We ran r2SCAN on HSE06 geometries on a Mg–Zn defect pair (Mg_In–Zn_In) in bixbyite In2O3 (charge -1, spin 1/2, on the In site with 6 O at a mean 2.18 Å and the In site with 6 O at a mean 2.19 Å, about C1 symmetry, nucleus: Zn with 5 O at 2.01 to 2.24 Å, part of the defect, 2.67 Å from the atom with the most spin) (remark: this charge is never the stable one; the isotropic part lacks core polarization) and found that its isotropic ⁶⁷Zn hyperfine coupling a is -18.3 MHz and its axial ⁶⁷Zn hyperfine coupling b (A∥ = a + 2b) is 1.80 MHz. We ran PBEsol on HSE06 geometries on a substitutional Pb impurity at the Zn site (Pb_Zn) in wurtzite ZnO [P63mc] (charge +1, spin 1/2, about C3v symmetry, nucleus: Zn with 4 O at 1.95 to 2.01 Å, 3.31 Å from the atom with the most spin, mean of 3 alike) (remark: the isotropic part lacks core polarization) and found that its isotropic ⁶⁷Zn hyperfine coupling a is -2.63 MHz and its axial ⁶⁷Zn hyperfine coupling b (A∥ = a + 2b) is 0.49 MHz. When F on N's site next to Zn on Ga's site in wurtzite GaN [P63mc] (charge 0, spin 1/2, about C1 symmetry, nucleus: Zn with 3 N at 1.96 to 1.98 Å and 1 F at 2.20 Å, part of the defect, 3.43 Å from the atom with the most spin) is calculated with PBEsol on HSE06 geometries (remark: this charge is never the stable one; the isotropic part lacks core polarization), the isotropic ⁶⁷Zn hyperfine coupling a is 5.12 MHz and the axial ⁶⁷Zn hyperfine coupling b (A∥ = a + 2b) is 1.40 MHz. When Zn on Al's site next to Zn on Al's site in wurtzite AlN [P63mc] (charge 0, spin 1, about Cs symmetry, nucleus: Zn with 4 N at 1.94 to 2.30 Å, part of the defect, 1.98 Å from the atom with the most spin) is calculated with PBEsol on HSE06 geometries (remark: not a gapped ground state in this method; sensitive to the k-mesh; the isotropic part lacks core polarization), the isotropic ⁶⁷Zn hyperfine coupling a is -13.5 MHz and the axial ⁶⁷Zn hyperfine coupling b (A∥ = a + 2b) is 0.63 MHz. We ran HSE06 hybrid DFT on Mg on Ga's site next to Zn on Ga's site in β-Ga2O3 [C2/m] (charge 0, spin 1, on the Ga site with 4 O at a mean 1.84 Å and the Ga site with 6 O at a mean 2.00 Å, about C1 symmetry, nucleus: Zn with 4 O at 1.86 to 2.01 Å, part of the defect, 1.98 Å from the atom with the most spin) (remark: the ground state is unsure; the isotropic part lacks core polarization) and found that its isotropic ⁶⁷Zn hyperfine coupling a is -13.5 MHz and its axial ⁶⁷Zn hyperfine coupling b (A∥ = a + 2b) is 0.72 MHz. We ran HSE06 hybrid DFT on a C–Zn defect pair (C_Al–Zn_Al) in α-Al2O3 [R-3c] (charge +2, spin 1, about C1 symmetry, nucleus: Zn with 5 O at 1.92 to 2.12 Å, part of the defect, 1.96 Å from the atom with the most spin) (remark: the isotropic part lacks core polarization) and found that its isotropic ⁶⁷Zn hyperfine coupling a is -8.72 MHz and its axial ⁶⁷Zn hyperfine coupling b (A∥ = a + 2b) is 1.71 MHz. We ran DD-PBE0 on HSE06 geometries on a substitutional Rh impurity at the Ga site (Rh_Ga) in InGaZnO4 (indium gallium zinc oxide) [P2/m] (Ga and Zn ordered in rows, charge 0, spin 1, about Cs symmetry, nucleus: Zn with 4 O at 1.97 to 1.99 Å, 3.36 Å from the atom with the most spin, mean of 2 alike) (remark: the isotropic part lacks core polarization) and found that its isotropic ⁶⁷Zn hyperfine coupling a is 1.97 MHz and its axial ⁶⁷Zn hyperfine coupling b (A∥ = a + 2b) is 0.50 MHz. We ran r2SCAN on HSE06 geometries on Zn on Mg's site in MgO [Fm-3m] (charge +1, spin 1/2, about D2h symmetry, nucleus: Zn with 6 O at 2.02 to 2.13 Å, part of the defect, 2.02 Å from the atom with the most spin) (remark: the isotropic part lacks core polarization) and found that its isotropic ⁶⁷Zn hyperfine coupling a is -53.9 MHz and its axial ⁶⁷Zn hyperfine coupling b (A∥ = a + 2b) is 14.9 MHz.